Crystal	Symmetry	System	Method	Result
ZnSBr2	R3m	-	r2SCAN	net magnetic moment 0.00 μB/atom
dialuminium titanium pentaoxide	C2/m	-	HSE06	computed band gap 4.75 eV
Sc<sub>2</sub>NiSi<sub>6</sub>	Cmmm	(150) surface plane, spin-paired calculation	r2SCAN	surface energy 1.50 J/m2
Cs<sub>2</sub>S<sub>3</sub>O<sub>10</sub>	C2/c	-	HSE06	computed least direct gap 7.22 eV